Formula, Case, Method, Remark, Result
Nb2O5 (amorphous), "one H2 molecule, energetically preferred site in one glass model, centered 2.62 Å from the nearest atom of the unperturbed network, closest approach H–O at 2.45 Å", PBE0-D3(BJ) on r²SCAN+rVV10 geometries, not checked against measurements; a learned potential made the glass, "solution energy (from the free gas, negative if bound) -0.21 eV"
α-cristobalite SiO2(101) with 4.9 Si-H per nm², "reaction MoOCl4 → MoOCl4* (with its Mo=O added across a bond of the surface's Si, which opens), 1.63 nm² cell", ωB97M-V//r²SCAN+rVV10, not checked against measurements, reaction energy (from the separated reactants to the adsorbed products) 0.81 eV
amorphous HfF4, "ligand transfer F* + Hhfac → hfac* + HF, which hands hfac to a top Hf atom (originally bonded to 6 F), 1.39 nm² cell", r²SCAN+rVV10, one site of one small amorphous model; the product has a lower form, length of the new O-Hf bond in the product 1.94 Å
the reaction Ti(N(CH3)2)3(Cp)* → Ti(cyclo[CCHCHCHCH])(N(CH3)2)3* + H* on Al-terminated Al3Ti(110), -, r²SCAN+rVV10//rev-vdW-DF2, this method puts whole depositions too far uphill, reaction energy (each species adsorbed separately) 0.06 eV